Computed values

1. Mo3TaS4Se4 in No. 1, As replacing Se (site 3 of 4), 1 in 8: rVV10 DOS near EF (about ±0.4 eV) 0.500 states/eV per atom
2. CoTa4Si in No. 124, (1 0 1) slab, 5.8 Å film: DFT (r2SCAN) DOS near EF (about ±0.2 eV) 0.844 states/eV per atom
3. Hf5VC2N4 in P3m1, neutral C interstitial, 48-atom cell: DFT (r2SCAN) DOS near EF (about ±0.4 eV) 0.309 states/eV per atom
4. hexagonal YH3O3 in No. 176, Ba replacing Y, 1 in 4: B3LYP (remark: doubtful: the moment doesn't fit the electron count, so bands are partly filled on this k-mesh) calculated largest energy gap near the Fermi level 4.955 eV, calculated E_LUMO − E_HOMO 0.000 eV, total spin moment per cell 0.750 μB, maximum local spin moment 0.045 μB
5. Ca2BaP2 in No. 164, (10-11) slab, 14.5 Å film: DFT (LDA) (remark: doubtful: it includes the strain energy of another functional's geometry) surface energy per unit area 0.56 J m-2
6. ordered In0.2Al0.8P0.2Sb0.8 in No. 82, (1 0 0) slab, 4.8 Å film: hybrid DFT (HSE06) calculated electronic band gap 0.00 eV
7. Hf4Fe2PdPtSb4 in I-4: DFT (PBEsol) E_f -0.73 eV per atom
8. Ba2TaNbO6 in Fm-3m, Fe substituting for Ta, 1 in 4: DFT (r2SCAN) spin polarization ratio near the Fermi energy -32.18 %, maximum local spin moment 3.638 μB
9. MgCaF4 in No. 15, (0 0 1) slab, 7.8 Å film: DFT (r2SCAN) calculated electronic band gap 6.90 eV
10. Mn2LaBSi2 in No. 123: PBEsol+DMFT largest persistent d-electron local moment in the paramagnet 0.725 μB, maximum equal-time d-shell moment 1.988 μB
11. GeTe, neutral Te vacancy in a sheet, 32-atom cell, Te-rich: PET-OMAD-S (machine-learned potential) defect formation energy 1.90 eV
12. MoZr2HfC4 in No. 12, (0 1 0) slab, 8.1 Å film: DFT (r2SCAN) DOS near EF (about ±0.2 eV) 0.340 states/eV per atom
13. RbSb in No. 19, (1 0 0) slab, 10.8 Å film: DFT (r2SCAN) ⟨dNN⟩ 3.235 Å, film thickness (nucleus to nucleus) 9.590 Å, shortest interatomic contact 2.738 Å
14. D03 GaFe3, Sc replacing Fe (next to 8 Fe), 1 in 24: r2SCAN+rVV10 (remark: doubtful: it includes the strain energy of another functional's geometry) energy of substitution 0.52 eV
15. Zn2Cd4S5Te in No. 8, neutral Cd vacancy (site 1 of 4), 24-atom cell: vdW-DF2 (remark: doubtful: the moment doesn't fit the electron count, so bands are partly filled on this k-mesh) total spin moment per cell 0.890 μB, maximum local spin moment 0.155 μB
16. Sn2Hf3S3Se7 in No. 156, Cl replacing S (site 2 of 3), 1 in 9: BEEF-vdW (remark: doubtful) calculated largest energy gap near the Fermi level 0.273 eV
17. BiPu in No. 225, (1 1 0) slab, 8.9 Å film: DFT (LDA) (remark: not the ground state) DOS near EF (about ±0.2 eV) 5.896 states/eV per atom, spin polarization ratio near the Fermi energy 93.00 %, maximum local spin moment 5.294 μB
18. LiScSi2O6 in C2/c, (001) surface, 10.1 Å film: hybrid DFT (HSE06) electron affinity (EA) 2.18 eV
19. SrBa2STeSe in No. 6: GLLB-SC (remark: doubtful) electron effective mass m* 0.43 m₀
20. Pt2LuYLi2Ge2 in No. 115: DFT (r2SCAN) calculated electronic band gap 0.63 eV
21. Bi2Sc3Te in No. 15: DFT (PBEsol) calculated electronic band gap 0.00 eV
22. ordered Rb0.5Na0.5HgBr3 in No. 148, (11-20) slab, 10.7 Å film: hybrid DFT (HSE06) (remark: doubtful: the cells may differ in a second way, such as a distortion that only some of them made, so their differences needn't come from the stated change) ionisation energy 7.53 eV
23. Co2Ge in No. 129, (0 0 1) slab, 17.5 Å film: DFT (r2SCAN) work function Φ 4.53 eV
24. Ni4CaSi6 in No. 121, (0 0 1) slab, 12.6 Å film: DFT (PBEsol) work function Φ 4.39 eV
25. CaMgGa2Al in I-4m2: DFT (LDA) DOS near EF (about ±0.2 eV) 0.255 states/eV per atom
26. Lu2SnCl2 in P-3m1, sheet, 2 layers: optB88-vdW DOS near EF (about ±0.2 eV) 0.248 states/eV per atom
27. Cu2AgPSe4 in No. 121, Mn replacing Cu, 1 in 8: DFT (r2SCAN) a 5.807 Å, c lattice constant 10.50 Å, average nearest-neighbor distance at the 4-coordinate dopant site 2.491 Å, lattice volume change on a per-atom basis 1.771 %
28. Sc2S2Se in No. 71: HSE12s calculated electronic band gap 2.24 eV
29. L12 Ni3Ge: DFT (PBEsol) (remark: doubtful: the average over energy may be far from the value at the Fermi level itself, and can even change the other way) DOS near EF (about ±0.4 eV) 0.676 states/eV per atom
30. IrPS3Se in C2/m, sheet, 2 layers: rVV10 electron affinity (EA) 4.48 eV
31. SnAu2Sr3 in No. 123, (1 1 0) slab, 5.4 Å film: PET-OMat-S (machine-learned potential) surface energy per unit area 0.36 J m-2
32. Ge5Si4C in No. 160, (11-20) slab, 7.6 Å film: hybrid DFT (HSE06) electron affinity (EA) 4.59 eV